First-principles data

Zr3AlC2 MAX phase by r2SCAN -> resistivity times mean free path along worst axis 78.4 ×10⁻¹⁶ Ω m²